Simulation summary

| Crystal | Case | Functional | Remark | Quadrupole coupling C_Q of ⁷¹Ga [MHz] |
|---|---|---|---|---|
| amorphous InGaZnO4 with a low mass density of 4.75 g cm⁻³ | Ga atom (bonded to 4 O; 3.68 Å from the defect) at an O vacancy (charge +2; the missing O was bonded to 3 In; nearest metals In at 2.2 Å, In at 2.3 Å, In at 2.6 Å, Ga at 3.3 Å and Zn at 3.7 Å) | HSE06 on r2SCAN geometries | such values missed their lab check; a learned potential made the glass; includes a lasting rearrangement of the glass | 13.2 |